Formula	Symmetry	System	Functional	Result
L12 ScPd3	Pm-3m	r²SCAN geometry	LAK	areal ballistic conductance for transport normal to the (001) plane 0.514 ×10¹⁵ S/m²; areal ballistic conductance for transport normal to the (110) plane 0.552 ×10¹⁵ S/m²; areal ballistic conductance for transport normal to the (111) plane 0.583 ×10¹⁵ S/m²
Ca2Pt2Cd	Immm	structure optimized with r2SCAN, axes chosen so that c > b > a	r2SCAN+SOC	areal ballistic conductance for transport normal to the (001) plane 0.339 ×10¹⁵ S/m²; areal ballistic conductance for transport normal to the (100) plane 0.536 ×10¹⁵ S/m²; areal ballistic conductance for transport normal to the (010) plane 0.477 ×10¹⁵ S/m²; areal ballistic conductance for transport normal to the (110) plane 0.523 ×10¹⁵ S/m²; areal ballistic conductance for transport normal to the (101) plane 0.533 ×10¹⁵ S/m²; areal ballistic conductance for transport normal to the (011) plane 0.447 ×10¹⁵ S/m²
Hf2Ga3	Fdd2	r2SCAN-optimized geometry with lattice parameters c < a < b	r2SCAN+SOC	areal ballistic conductance for transport normal to the (001) plane 0.499 ×10¹⁵ S/m²; areal ballistic conductance for transport normal to the (100) plane 0.351 ×10¹⁵ S/m²; areal ballistic conductance for transport normal to the (010) plane 0.331 ×10¹⁵ S/m²; areal ballistic conductance for transport normal to the (110) plane 0.346 ×10¹⁵ S/m²; areal ballistic conductance for transport normal to the (101) plane 0.463 ×10¹⁵ S/m²; areal ballistic conductance for transport normal to the (011) plane 0.478 ×10¹⁵ S/m²
D0a NbPt3	-	at the r2SCAN equilibrium geometry, lattice constants ordered a < c < b	r2SCAN meta-GGA	areal ballistic conductance for transport normal to the (001) plane 0.321 ×10¹⁵ S/m²; areal ballistic conductance for transport normal to the (100) plane 0.554 ×10¹⁵ S/m²; areal ballistic conductance for transport normal to the (010) plane 0.574 ×10¹⁵ S/m²; areal ballistic conductance for transport normal to the (110) plane 0.561 ×10¹⁵ S/m²; areal ballistic conductance for transport normal to the (101) plane 0.479 ×10¹⁵ S/m²; areal ballistic conductance for transport normal to the (011) plane 0.469 ×10¹⁵ S/m²